A (010) slab of NiTi (space group Pnma) (film 8.1 angstroms in thickness) was studied in SevenNet-l3i5 (machine-learned potential), where its surface energy equals 1.39 J/m². Within SOGGA, Co2Pd3Ni2 (space group R3m) is found to have a magnetic moment per atom of 0.84 μ_B/atom. Zr3ScIr6In4 (space group Pm) was studied in r²SCAN, where its volume per atom equals 18.8 Å³/atom. Within HSE12s+SOC, a (001) slab of Y2SnTe4 (space group C2/m) (film 20.3 angstroms in thickness) is found to have an E_vac − E_CBM of 4.44 eV. Cu4ZnCdAl2Te8 (space group Amm2) was studied in BLYP (remark: doubtful: it includes the strain energy of another functional's geometry), where its formation energy referenced to the I-42m phases of Cu2ZnAlTe4 and Cu2CdAlTe4 equals 2.274 meV per atom. Within r²SCAN, Fe substituting for Co in Ba2CoPtO6 (space group Fm-3m) (1 in 4) (remark: not the ground state) is found to have a lattice parameter a of 8.020 Å, a doped-site bond distance d_avg, averaged over the 6 nearest neighbours of 2.009 Å and a ΔV_atom/V_atom of 0.392 %. Within AM05, a neutral In vacancy (site 2 of 5) in In5Al3P7As (space group R3m) (64-atom cell, from the pure elements) (remark: doubtful: it includes the strain energy of another functional's geometry) is found to have a defect formation enthalpy ΔHf of 4.10 eV. A (010) slab of Ba2MgAl2As4 (space group C2/m) (film 4.0 angstroms in thickness) was studied in HSE12, where its calculated minimum direct band gap equals 2.168 eV. Within vdW-DF2, a lead dopant on a titanium site (site 3 of 3) in Hf2Ti5N7 (space group R-3m) (20% Pb doping) is found to have an electronic density of states near the Fermi level (within about 0.4 eV) of 0.306 states/eV per atom. An indium dopant on a tin site in SnGe11 (space group Cm) (1 out of 4) was studied in r²SCAN, where its substitution energy equals 0.32 eV. Within r2SCAN+rVV10, a (110) slab of MnCo5Ga4 (space group P4/mmm) (film 8.0 angstroms in thickness) (remark: doubtful) is found to have a magnetic moment per atom of 0.68 μ_B/atom. Within PET-OMat-S (machine-learned potential), a neutral tellurium-on-sulfur antisite (site 5 of 5) in Nb2W2S5Te3 (space group P3m1) (36-atom simulation cell, with respect to the elemental phases) (remark: doubtful: it includes the strain energy of another functional's geometry) is found to have a defect formation enthalpy ΔHf of 0.95 eV. Within r2SCAN+D3(BJ)-ATM, a sheet of Ac2SiBr2 (space group P-3m1) (2 layers) is found to have an E_vac − E_CBM of 4.05 eV. Within PBEsol, a (100) slab of ZrRhCuSi2 (space group I-4m2) (film 5.6 angstroms in thickness) is found to have a WF of 4.51 eV. A neutral O vacancy (3-fold site) in Na2ScCrO4 (space group P2/m) (32-atom cell, from the pure elements) was studied in HSE06, where its defect formation enthalpy ΔHf equals 5.87 eV. A lutetium dopant on a gadolinium site in GdNiAl (space group P-62m) (1 out of 9) was studied in HSE06, where its electronic density of states near the Fermi level (within about 0.4 eV) equals 0.525 states/eV per atom, its spin polarization near the Fermi level equals 3.97 %, its total spin magnetic moment of the cell equals 58.71 μ_B and its largest atomic spin magnetic moment equals 7.160 μ_B. A manganese dopant on a copper site in Pt7Cu2 (space group P-31m) (1 out of 6) was studied in r²SCAN, where its lattice parameter a equals 4.744 Å, its c equals 6.768 Å, its doped-site bond distance d_avg, averaged over the 12 nearest neighbours equals 2.728 Å and its ΔV_atom/V_atom equals 0.572 %. Within rVV10, a 2D sheet of PtInF6 (space group C2/m) (2 monolayers) is found to have a WF of 6.70 eV. Within PET-MAD-S 1.6 (machine-learned potential), a (100) slab of NbPd (space group C2/m) (film 18.1 angstroms in thickness) is found to have a surface energy of 2.07 J/m². A lutetium dopant on a lanthanum site in T′-La2CuO4 (space group I4/mmm) (1 out of 10) was studied in r²SCAN, where its electronic density of states near the Fermi level (within about 0.4 eV) equals 0.138 states/eV per atom. Ni3AuIn8 (space group Ibam) was studied in r2SCAN+rVV10, where its electronic density of states near the Fermi level (within about 0.4 eV) equals 0.448 states/eV per atom. A (100) slab of Mg2AgGaS4 (space group I-42m) (film 5.7 angstroms in thickness) was studied in TASK, where its E_vac − E_CBM equals 3.40 eV. The (100) surface of HfZrTi2As2 (space group I4mm) (5.6 Å film) was studied in r²SCAN, where its WF equals 3.77 eV. A (001) slab of V5Ru2 (space group C2/m) (film 13.1 angstroms in thickness) was studied in PBEsol, where its WF equals 3.90 eV. Within r²SCAN, a lead dopant on a cadmium site (site 2 of 2) in MgCd2Te3 (space group Cc) (1 out of 12) is found to have a calculated maximum bandgap in the neighbourhood of the Fermi energy of 1.294 eV and a calculated energy gap between occupied and unoccupied states of 1.294 eV. A (110) slab of Ta3Mo2Rh (space group P4/mmm) (film 9.1 angstroms in thickness) was studied in r²SCAN, where its electronic density of states near the Fermi level (within about 0.2 eV) equals 0.763 states/eV per atom. Within r²SCAN, a (100) slab of Al2SSe2 (space group Imm2) (film 11.4 angstroms in thickness) is found to have a calculated minimum direct band gap of 2.920 eV. A (110) slab of MgCu5 (space group C2/m) (film 10.0 angstroms in thickness) was studied in r2SCAN+rVV10, where its WF equals 4.52 eV. A lead dopant on an indium site in In2MnZr2S6 (space group C2/m) (1 out of 6) was studied in LDA (remark: not the ground state), where its calculated energy gap between occupied and unoccupied states equals 0.000 eV. Within PET-OMat-S (machine-learned potential), ZrRhAs (space group P-62m) is found to have a Voigt–Reuss–Hill shear modulus of 69.23 GPa, a Hill-averaged Young's modulus of 182.9 GPa, an elastic constant C11 of 257.7 GPa, an elastic constant C12 of 123.0 GPa, an elastic constant C13 of 133.6 GPa and an elastic constant C33 of 239.3 GPa. Mg2Pd3Sn (space group P-3m1) was studied in PBEsol, where its electronic density of states near the Fermi level (within about 0.2 eV) equals 0.346 states/eV per atom. Within PET-OMat-S (machine-learned potential), Ba3Hf3AsP5 (space group Cm) is found to have a bulk modulus of 71 GPa.